clean β-Si₃N₄(0001) slab, C atom (bonded to 3 H and Pt; C-Pt 1.99 Å) of intact adsorbed Pt(MeCp)Me3, surface coverage 0.67 nm⁻² / r²SCAN ΔSCF on r²SCAN+rVV10 geometries (remark: its lab check passed, but had no case like this; the surface is metastable, as it has a lower form; partly dissociated, with a bond stretched by over 18%; at best metastable, as a reacted form is lower) / BE(C 1s) relative to E_vac of the surface prior to adsorption (single-line experimental calibration): 290.92 eV